Simulation summary

RuSi (Pm-3m), under a constant hydrostatic pressure of 8 GPa, in tension along [111], other stresses relaxed, stress and strain counted from the hydrostatic state
functional: r2SCAN meta-GGA
remark: past the first instability in r2SCAN
enthalpy per atom at 25% tensile strain relative to zero strain: 326.7 meV/atom
enthalpy per atom at 27.5% tensile strain relative to zero strain: 368.1 meV/atom
enthalpy per atom at 30% tensile strain relative to zero strain: 408.8 meV/atom
enthalpy per atom at 32.5% tensile strain relative to zero strain: 448.4 meV/atom